First-principles data

[PBEsol] Pd2GeSi (space group Pmc21): density = 8.546 g/cm³, mean distance to the nearest neighbour = 2.456 Å, lattice constant a = 3.498 Å, lattice constant b = 6.165 Å, lattice constant c = 5.651 Å, mean distance from the Pd site to its 10 nearest neighbours = 2.689 Å